First-principles data

| Crystal | Symmetry | System | Functional | Remark | Result |
|---|---|---|---|---|---|
| tetragonal La2Zn4Ga3Sn | P-4m2 | B_{i}^× defect, 30-atom cell | LDA | - | density of states within about 0.4 eV of the Fermi energy 0.329 states/eV per atom |
| triclinic Zr3Ta4C7 | P-1 | V_{Zr}^× defect (site 2 of 2), 42-atom cell | HSE06 | - | density of states within about 0.4 eV of the Fermi energy 0.216 states/eV per atom |
| Pd13Au3 | Amm2 | Fe substituting for Pd (site 1 of 7), 1 in 26 | HSE06 | - | density of states within about 0.4 eV of the Fermi energy 0.561 states/eV per atom; spin polarization P close to the Fermi level -56.53 %; maximum site-projected spin moment 3.890 Bohr magnetons |
| tetragonal Ca8Sb5P | I-4 | V_{Ca}^× defect (site 2 of 2), 28-atom cell | r²SCAN+rVV10 | - | density of states within about 0.4 eV of the Fermi energy 0.340 states/eV per atom |
| monoclinic Ni4AgAuSn8 | C2/m | - | r²SCAN | - | density of states within about 0.4 eV of the Fermi energy 0.356 states/eV per atom; Ni2AuSn4–Ni2AgSn4 mixing energy (R-3m endmembers as reference) 1.287 meV atom⁻¹ |
| hexagonal CaCo6As4 | P-6m2 | Ni_{Co} defect (11-fold site), 1 in 18 | GGA-PBEsol | - | density of states within about 0.4 eV of the Fermi energy 0.681 states/eV per atom |
| trigonal Si5C3 | P3m1 | V_{C}^× defect (site 2 of 3), 32-atom cell | r²SCAN | - | density of states within about 0.4 eV of the Fermi energy 0.093 states/eV per atom |
| tetragonal Pd5SnSe2 | I4/mmm | - | r²SCAN+D3(BJ) | - | density of states within about 0.4 eV of the Fermi energy 0.434 states/eV per atom |
| trigonal Hf3Rh2In3 | P31m | Zn_{In} defect, 1 in 18 | HSE06 | - | density of states within about 0.4 eV of the Fermi energy 0.351 states/eV per atom |
| Nb3AlC2N2 | P3m1 | neutral C vacancy (site 1 of 2), 32-atom cell | SCAN | - | density of states within about 0.4 eV of the Fermi energy 0.411 states/eV per atom |
| trigonal NbW3S5Te3 | P3m1 | As_{S} defect (site 3 of 5), 1 in 15 | HISS | doubtful | density of states within about 0.4 eV of the Fermi energy 0.283 states/eV per atom |
| orthorhombic Hf2ZrRu3Ge2Si | Amm2 | - | MVS | - | density of states within about 0.4 eV of the Fermi energy 0.412 states/eV per atom |